First-principles data

According to rev-vdW-DF2 on r²SCAN+rVV10 geometries, one He atom in reduced-density amorphous SiO2 (remark: not checked against measurements; the glass is a bond-switching model) has an E(host + gas) − E(host) − E(free gas) at the most stable site (median of 5 cells) of -0.05 eV.

According to r²SCAN on r²SCAN+rVV10 geometries, one N2 molecule in AlN (amorphous) (remark: not checked against measurements; a learned potential made the glass; for the intact gas, which may also react with the glass; in some cells the gas is partly an ion, which semilocal DFT favours) has an E(host + gas) − E(host) − E(free gas) at the most stable site (median of 5 cells) of 2.86 eV.

According to r²SCAN+rVV10, one CO2 molecule in organosilicate glass (SiCOH) with CH2 as a quarter of its bridges (modelled as Si32C16O48H32) (remark: not checked against measurements; the glass is a bond-switching model) has an E(host + gas) − E(host) − E(free gas) at the most stable site (median of 5 cells) of -0.44 eV and a zero-point-corrected solution energy at the lowest-energy site (gas-phase reference, negative when bound, median over 5 cells) of -0.42 eV.

According to r²SCAN on r²SCAN+rVV10 geometries, one HF molecule in a-SiC:H with 42 at.% H (modeled as Si40C44H60) (remark: not checked against measurements; the glass is a bond-switching model) has an E(host + gas) − E(host) − E(free gas) at the most stable site (median of 5 cells) of -0.31 eV.